compound; system; functional; remark; reaction threshold energy from thermochemistry at 0 K [eV]
the gas-phase ion-pair formation e⁻ + Mo(NCMe) → Mo⁻ + MeCN⁺ + e⁻; NCMe: acetonitrile; B2GP-PLYP-D3(BJ)//ωB97X-D3(BJ); not checked against measurements; 12.22
gas-phase dissociative ionization e⁻ + ZnMeI → ZnI + CH3⁺ + 2 e⁻; -; CCSD(T)//ωB97X-D3(BJ); not checked against measurements; 12.96
gas-phase dissociative ionization e⁻ + AcOnBu → CH3C(O)OCH2⁺ + nPr + 2 e⁻; parent molecule: butyl acetate; B2GP-PLYP-D3(BJ)//ωB97X-D3(BJ); this method's mean absolute error is over its lab check's limit; 10.78
gas-phase dissociative electron attachment e⁻ + InMe(acac) → In(acac)⁻ + CH3; acac: acetylacetonato; PBE0-D3(BJ)//ωB97X-D3(BJ); not checked against measurements; 0.65